First-principles data

Nb3BeGa (space group Pmc21)
functional: DFT-r2SCAN
density: 7.65 g cm⁻³
atomization energy per atom: 5.51 eV atom⁻¹
D(EF): 0.483 per eV per atom

PbHg2F4 (space group P4/nmm)
functional: DFT-r2SCAN
mean atomic volume: 18 Å³ per atom